Cs2 O6 Pd1 Pt3 (R-3m) was studied in HSE06, where its computed band gap equals 1.13 eV.
Within r²SCAN, Cu1 Ga3 La2 Ni4 (P-4m2) is found to have a states at the Fermi level of 0.68 per eV per atom.
Within r²SCAN, LaZn2 (Imma) is found to have a mean interband ε2 from 800 to 2500 nm of 38.
Within r²SCAN, Ca1 Cu2 (C2/m) is found to have a nearest neighbours (Cu–Cu) of 2.42 Å and a nearest neighbours (Ca–Cu) of 2.99 Å.